OFR2 gives Sr$_2$Cu$_2$Al intermetallic [R$\bar{3}$m, No. 166] (-1.2% biaxial strain in the (0001) plane) a calculated energy band gap of 0.0 eV.
HSE06 gives antiperovskite Sc3InN [Pm-3m] (at 3 GPa) a calculated energy band gap of 0.0 eV.